{"formula": "H interstitial in amorphous In-Ga-Zn-O (In:Ga:Zn = 10:1:1)", "case": "177-atom cell, configuration 6, Fermi energy at the conduction band edge, ½H2 reference", "xc": "hybrid DFT (HSE06)", "remark": "a learned potential made the glass; the activation energy is too high, to judge by measurements", "lowest formation energy plus long-range migration barrier (charge +1) [eV]": -0.36}
{"formula": "a-SiO2 (4.1 OH/nm²)", "case": "reaction O-H* + O-P(NMe2)2* → (O)2P(NMe2)* + HNMe2 (later ligand exchange; following O-H* + P(NMe2)3 → O-P(NMe2)2* + HNMe2; the grafted P is bonded to one O of the surface), A_cell = 1.45 nm²", "xc": "HSE06-D3(BJ)//r²SCAN+rVV10", "remark": "not checked against measurements; one patch of a glass that a learned potential made", "reaction energy (to the separated products) [eV]": 0.48, "reaction energy (to the adsorbed products, before desorption) [eV]": -0.40, "desorption energy of the gaseous product [eV]": 0.88}
{"formula": "amorphous oxide of In and Zn in the atomic ratio 2:1", "case": "O atom (bonded to 3 In; 2.13 Å from the defect) at an O vacancy holding one H (charge -1; as H on metal; the missing O was bonded to 4 In; nearest metals In at 2.0 Å, In at 2.2 Å, In at 2.3 Å, In at 2.6 Å and Zn at 3.5 Å)", "xc": "LAK on r²SCAN geometries", "remark": "such values missed their lab check; a learned potential made the glass; it may ionize in a larger cell; metals trap two of the electrons, and in HSE06 such forms are almost never as stable as charge +1", "quadrupole coupling C_Q of ¹⁷O [MHz]": 4.16}
{"formula": "reaction Ru(acac)2(CO)* → Ru(acac)2* + CO* on Al/Ru-terminated RuAl(110)", "case": "acac: acetylacetonate", "xc": "r²SCAN+rVV10//rev-vdW-DF2", "remark": "this method puts whole depositions too far uphill; the slab's lower magnetic state isn't used", "reaction energy (each species adsorbed separately) [eV]": -0.33}
{"formula": "perovskite-type SrZrO3 with 1 Mg on the Zr sublattice and 1 vacancy on the O sublattice per 8 formula units", "case": "most stable configuration found, fully relaxed, P1 symmetry, pseudocubic a ≤ b ≤ c", "xc": "DFT (PBEsol)", "remark": "not checked against measurements; includes local shifts around the defects", "mean polar displacement of Zr along a [Å]": 0.014, "mean polar displacement of Zr along b [Å]": 0.040, "mean polar displacement of Zr along c [Å]": 0.007}
{"formula": "Cl-terminated Ge(001)-(2×1)", "case": "reaction P(SiH3)3(g) + Cl* → P(SiH3)2* + SiH3Cl(g) (exchange with a surface group; the two bonds swap partners) at a surface Sn atom next to Ge, in-plane supercell area 2.56 nm²", "xc": "ωB97M-V//r²SCAN+rVV10", "remark": "not checked against measurements", "activation barrier (from the adsorbed state) [eV]": 0.71, "transition-state energy (relative to the separated reactants) [eV]": 0.05, "reverse barrier (from the adsorbed products) [eV]": 0.96, "overall barrier (largest rise from any state to a later one, desorption included) [eV]": 0.71}
{"formula": "4H-SiC", "sg": "P63mc", "case": "C on Si's site next to Mg on Si's site, on the hexagonal site of Si and the quasi-cubic site of Si, net spin 2 μB at charge 0 and 1 μB at charge -1, in a metastable form at charge -1", "xc": "DFT (r2SCAN)", "remark": "the spin is unsure; such energies were too low in their lab check", "vertical emission energy if radiative (electron capture at charge 0) [eV]": 1.85, "vertical photoionization energy (electron release from charge -1) [eV]": 2.33, "vertical emission energy if radiative (hole capture at charge -1) [eV]": 0.28, "vertical photoionization energy (hole release from charge 0) [eV]": 0.75}
{"formula": "amorphous oxide of In and Zn in the atomic ratio 5:1", "case": "O atom (bonded to 3 In; 3.59 Å from the defect) at interstitial H (charge -1; as a hydroxyl; nearest metals In at 2.4 Å, In at 2.7 Å, In at 2.8 Å, In at 2.8 Å and Zn at 3.2 Å)", "xc": "DFT (r2SCAN)", "remark": "not checked against measurements; a learned potential made the glass; it may ionize in a larger cell; metals trap two of the electrons, and in HSE06 such forms are almost never as stable as charge +1; includes a lasting rearrangement of the glass; without the cell's charged background, about 0.2 eV higher per unit of positive charge; with the core hole its sign may differ", "initial-state O 1s binding-energy shift (relative to its element's mean in the defect-free film) [eV]": -0.05, "initial-state O 1s binding-energy shift (relative to the same atom without the defect) [eV]": -0.12}
{"formula": "bilayer of GaSe-type Ga2SeTe (Se-Ga-Ga-Te from the bottom) in AbbA AccA stacking", "case": "stacking written from the bottom layer up, anion sites capitalized", "xc": "rev-vdW-DF2", "remark": "not checked against measurements", "electrostatic potential step (vacuum above minus below) [mV]": 719.0}
{"formula": "monoclinic ZrO2", "sg": "P21/c", "case": "Mn on Zr's site, net spin 3 μB at charge 0 and 4 μB at charge -1", "xc": "HSE06 + one-dimensional multiphonon theory", "remark": "the host also self-traps holes; other routes probably dominate; depends on where the coupling is taken; such values missed their lab check badly, and real capture can be far faster", "direct multiphonon capture cross-section at 300 K (hole capture at charge -1) [cm²]": 8.3e-16, "direct multiphonon capture cross-section at 150 K (hole capture at charge -1) [cm²]": 1e-15, "direct multiphonon capture cross-section at 450 K (hole capture at charge -1) [cm²]": 8.9e-16, "direct multiphonon capture coefficient at 300 K (hole capture at charge -1) [cm³/s]": 5.3e-09, "activation energy of the capture cross-section near 300 K (hole capture at charge -1) [eV]": 0.00}
{"formula": "gaseous PCl2(OtBu)", "case": "name: (tert-butoxy)dichlorophosphine", "xc": "CCSD(T)//ωB97X-D3(BJ)", "remark": "not checked against measurements", "vertical ionization energy [eV]": 9.76, "adiabatic ionization energy [eV]": 8.85, "adiabatic electron affinity [eV]": 0.92, "anion vertical detachment energy [eV]": 3.19}
{"formula": "zinc-blende Si0.5Ge0.5", "sg": "F-43m, #216", "case": "Pd_Si center, an ordered alloy, charge +1, spin 1/2, about C3v symmetry, nucleus: Si with 4 Ge at 2.40 Å, 5.99 Å from the atom with the most spin, mean of 3 alike", "xc": "hybrid DFT (HSE06)", "remark": "sensitive to the k-mesh; the isotropic part lacks core polarization", "principal ²⁹Si hyperfine value (smallest in size) [MHz]": -5.58, "principal ²⁹Si hyperfine value (middle in size) [MHz]": -5.84, "principal ²⁹Si hyperfine value (largest in size) [MHz]": -11.4}